DFT results

Crystal & Space group & Case & Functional & DOS within ~0.4 eV of E$_F$ [states/eV per atom] \\
\hline
W2Mo2Se3Te5 & Pm & +1.5% biaxial strain in the (001) plane & optB88-vdW & 0.323 \\